Computed values

Formula  Symmetry  Method  Result
Ga2MnAc3O9  C2/m, #12  r2SCAN+U  magnetization 0.25 T
NbFe4Ir  F-43m  r2SCAN  magnetization 1.49 T; spin polarisation at the Fermi level -53 %
Ga2Pt5Ni  Pbam, #55  r2SCAN  magnetization 0.14 T; spin polarisation at the Fermi level -24 %
Rb3LiPu2O6  C2/m  r2SCAN  magnetization 0.45 T
AlMn5Nb2B2  P4/mbm, #127  r2SCAN  magnetization 0.74 T; spin polarisation at the Fermi level -40 %
Cr5PbSe8  C2/m, #12  r2SCAN  magnetization 0.58 T; spin polarisation at the Fermi level 88 %
FeMn4Ta5  P4/mmm, #123  r2SCAN  magnetization 0.063 T; spin polarisation at the Fermi level 50 %
VCaRbF6  Imma, #74  r2SCAN+U  magnetization 0.17 T
FeSbTe  P2/m, #10  r2SCAN  magnetization 0.033 T; spin polarisation at the Fermi level 34 %
Ga2Rh4CoMn  P4/mmm, #123  r2SCAN  magnetization 0.86 T; spin polarisation at the Fermi level -28 %
BeNa2RbF6  C2/c, #15  r2SCAN  magnetization 0.064 T
CaLa3Ga2  Pmc21  r2SCAN  magnetization 0.047 T; spin polarisation at the Fermi level 33 %